Simulation summary

[r²SCAN+U fit to orders, Monte Carlo] vanadium(III) oxyfluoride (VOF) [P4_12_12, no. 92]: TC from Jij fitted to energies of spin configurations = 162 K
[r²SCAN+U fit to orders, Monte Carlo] MnFe2GeO6 [R3, no. 146], transition: Curie: TC from Jij fitted to energies of spin configurations = 393 K
[r²SCAN+U fit to orders, Monte Carlo] VClF2 [Cc, no. 9], transition: Curie: TC from Jij fitted to energies of spin configurations = 51 K
[r²SCAN+rVV10 fit to orders, Monte Carlo] Cr2V3I12 [C2/m, no. 12], transition: Curie: TC from Jij fitted to energies of spin configurations = 52 K
[r²SCAN fit to orders, Monte Carlo] Mn2VF6 [P-31m, no. 162], transition: Curie: TC from Jij fitted to energies of spin configurations = 48 K
[r²SCAN+U fit to orders, Monte Carlo] Mg2NiFeO4 [Imma, no. 74], transition: Curie: TC from Jij fitted to energies of spin configurations = 56 K
[r²SCAN+U fit to orders, Monte Carlo] Co2Fe3AlO8 [R3m], transition: Curie: TC from Jij fitted to energies of spin configurations = 254 K [experiment: CoAl0.5Fe1.5O4 (alloy, spinel, Fd-3m): Curie temperature = 610 K (powder, ferrimagnetic Néel temperature, VSM magnetization)]
[r²SCAN+U fit to orders, Monte Carlo] NiMn(CO3)2 [R-3, no. 148], transition: Curie: TC from Jij fitted to energies of spin configurations = 31 K
[r²SCAN fit to orders, Monte Carlo] vanadium dioxide (VO2) [P2_1/c, no. 14], transition: Curie: TC from Jij fitted to energies of spin configurations = 174 K
[r²SCAN+U fit to orders, Monte Carlo] BiMnO3 [R-3], transition: Curie: TC from Jij fitted to energies of spin configurations = 403 K [experiment: BiMnO3 (phase not stated): Curie temperature = 100 K]
[r²SCAN+U fit to orders, Monte Carlo] lithium ferrite (LiFe5O8) [R3m, no. 160], transition: Curie: TC from Jij fitted to energies of spin configurations = 624 K [experiment: Li0.5Fe2.5O4 (P4332): Curie temperature = 943 K (ordered structure)]
[r²SCAN+rVV10 fit to orders, Monte Carlo] high-temperature monoclinic chromium(III) iodide: TC from Jij fitted to energies of spin configurations = 56 K [experiment: CrI3 (phase not stated): Curie temperature = 60.4 K]